Relaxed structures from a DFT study of the gas-phase abstraction IrCl3 + SiCl3 → IrCl2 + SiCl4

They can include metastable forms and fragments. Learned potentials proposed many of the starting structures.

The products' complex (6 Cl, 1 Ir and 1 Si atoms, quartet), relaxed in ωB97X-D3(BJ):
8
pbc="F F F"
Ir -1.74 -1.04 1.554
Cl -1.518 -3.192 1.205
Cl -0.613 -0.126 -1.793
Cl -1.991 1.113 1.886
Cl 0.727 2.543 -0.394
Si 1.048 0.631 -0.931
Cl 2.581 0.534 -2.235
Cl 1.507 -0.464 0.708

The reactants' complex (6 Cl, 1 Ir and 1 Si atoms, quartet), relaxed in ωB97X-D3(BJ):
8
pbc="F F F"
Ir 0.145 1.33 0.227
Cl 0.273 1.111 2.429
Cl -1.383 1.924 -1.265
Cl 2.239 1.307 -0.722
Cl -0.148 -1.349 -2.069
Si -0.236 -0.945 -0.1
Cl -2.066 -1.382 0.627
Cl 1.176 -1.996 0.874

The products' complex (6 Cl, 1 Ir and 1 Si atoms, quartet), relaxed in ωB97X-D3(BJ):
8
pbc="F F F"
Ir -1.239 -0.03 2.234
Cl -1.139 2.066 2.863
Cl -1.362 -2.122 1.588
Cl 1.661 0.369 0.427
Cl -1.118 0.785 -1.293
Si 0.746 0.011 -1.342
Cl 1.799 0.894 -2.815
Cl 0.651 -1.973 -1.662
